Simulation summary

According to r²SCAN+rVV10, ZrFe2Sn (Fm-3m) has a lowest photon energy hν with α ≥ 10 μm⁻¹ of 1.052 eV, a power reflection coefficient at 589 nm of 60.98 %, a refractive index at a wavelength of 589 nm of 4.720, a k at 589 nm of 3.958, a refractive index at a wavelength of 193 nm of 1.727 and a k at 193 nm of 2.253.